Computed values

r2SCAN+D3(BJ) predicts that InGeO3 (P-31m) has an average volume per atom of 14.5 Å^3/atom.
GW (G0W0@PBEsol) gives GaAl2As3 (P3m1) (+1.6% biaxial strain parallel to (11-20)) a calculated Eg of 1.61 eV.